Simulation summary

K3Ag2SnCl9 (space group P-3m1) was studied in r2SCAN+rVV10, where its average Bader volume of K equals 24.2 Å3, its average Bader volume of Ag equals 17.5 Å3, its average Bader volume of Sn equals 13.1 Å3 and its average Bader volume of Cl equals 32.0 Å3.